| Formula | Symmetry | System | Theory | Result |
|---|---|---|---|---|
| AgAl | P213, cubic | using the PdAl cell parameters | LDA (VWN) | DOS within ~0.2 eV of EF 0.240 states/eV per atom |
| BrO3Rb | R3m, rhombohedral | (0001) biaxial strain, ε∥ = +1%, ε⊥ = 0 | r2SCAN meta-GGA | minimum first-shell distance around Rb 3.074 Å; largest Rb–ligand distance in the first coordination shell 3.171 Å |